LiSmO2 (P21/c): calculated and measured properties

Density
- measured: 6.64 g/cm³ (δ, powder, from unit cell)
- calculated, r²SCAN: 6.66 g/cm³